Calculated properties

monoclinic Sn$_2$Ge$_2$SeTe$_3$ in Cm was studied in PET-OMat-S (machine-learned potential), where its softest optical mode frequency at q = 0 (negative if unstable) equals 42.54 cm-1. rhombohedral ordered Ga$_{0.5}$In$_{1.5}$O$_3$ in R$\bar{3}$ was studied in SevenNet-l3i5 (machine-learned potential), where its elastic tensor component C$_{44}$ equals 45.96 GPa, its Poisson's ratio (Voigt–Reuss–Hill average) equals 0.296, its aggregate compressional wave velocity V$_P$ equals 5.514 km/s, its polycrystalline transverse sound velocity equals 2.968 km/s and its θ$_D$ from elastic constants equals 420.0 K.